Calculated properties

When Al2AsSCl (Pmm2) is calculated with r2SCAN+rVV10, the density is 2.52 g/cc, the signed distance to the hull of all other phases (positive above) is 240 meV/atom and the atomisation energy per atom is 3.90 eV atom⁻¹. When VFeRuAl (P4/nmm) is calculated with DFT (r2SCAN), the density is 7.90 g/cc, the signed distance to the hull of all other phases (positive above) is 29 meV/atom and the atomisation energy per atom is 5.28 eV atom⁻¹. We ran DFT (r2SCAN) on BaPd$_{3}$Cu$_{2}$ (P6/mmm) and found that its density is 8.91 g/cc, its signed distance to the hull of all other phases (positive above) is -2 meV/atom, its atomisation energy per atom is 4.07 eV atom⁻¹ and its DOS(E$_{F}$) is 0.31 per eV per atom. When HgHf$_{2}$Zr$_{2}$N$_{3}$ (P6$_{3}$/mmc) is calculated with DFT (r2SCAN), the density is 11.31 g/cc, the signed distance to the hull of all other phases (positive above) is 30 meV/atom, the atomisation energy per atom is 6.38 eV atom⁻¹ and the DOS(E$_{F}$) is 0.42 per eV per atom. We ran r2SCAN+rVV10 on TiGe$_{2}$O$_{6}$ (P4$_{2}$/mnm) and found that its density is 5.52 g/cc, its signed distance to the hull of all other phases (positive above) is 32 meV/atom and its atomisation energy per atom is 5.69 eV atom⁻¹. We ran DFT (r2SCAN) on Zr$_{3}$AgHg$_{2}$ (Cmmm) and found that its density is 10.43 g/cc, its signed distance to the hull of all other phases (positive above) is 30 meV/atom, its atomisation energy per atom is 3.65 eV atom⁻¹ and its DOS(E$_{F}$) is 0.53 per eV per atom. When Sc3Al (Pm-3m) is calculated with DFT (r2SCAN), the density is 3.07 g/cc, the signed distance to the hull of all other phases (positive above) is 35 meV/atom, the atomisation energy per atom is 4.18 eV atom⁻¹ and the DOS(E$_{F}$) is 0.79 per eV per atom. When Cs$_{2}$CuP (Cmcm) is calculated with r2SCAN+rVV10, the density is 4.70 g/cc, the signed distance to the hull of all other phases (positive above) is -31 meV/atom and the atomisation energy per atom is 2.73 eV atom⁻¹.